Computed values

- the gas-phase protolysis Cu(iPr-amd) + HN(CH3)2 → Cu(N(CH3)2) + HiPr-amd, HiPr-amd: N,N'-diisopropylacetamidine, iPr-amd: N,N'-diisopropylacetamidinate: r²SCAN-D4//ωB97X-D3(BJ) (remark: the same calculation in ωB97M-V missed its lab check on transition metals' reaction enthalpies) ΔrH(298 K) 68.4 kJ/mol
- gas-phase protolysis Hf(N(CH3)2)3Cp + CH3OH → Hf(N(CH3)2)3(CH3O) + CpH: r²SCAN-D4//ωB97X-D3(BJ) (remark: the same calculation in ωB97M-V missed its lab check on transition metals' reaction enthalpies) ΔrH(298 K) 4.3 kJ/mol
- gas-phase proton-transfer reaction HfH₃Cl + H₂ → HfH₄ + HCl: PW6B95-D3(BJ)//ωB97X-D3(BJ) (remark: the same calculation in ωB97M-V missed its lab check on transition metals' reaction enthalpies) ΔrH(298 K) 215.5 kJ/mol
- vapor-phase conversion of RhCl₃ to Rh(CH₃CH(CH₃)O)Cl₂ by protonolysis with CH₃CH(CH₃)OH (byproduct HCl): CCSD(T)//ωB97X-D3(BJ) (remark: the same calculation in ωB97M-V missed its lab check on transition metals' reaction enthalpies; a ground state's spin is unsure) ΔrH(298 K) -7.2 kJ/mol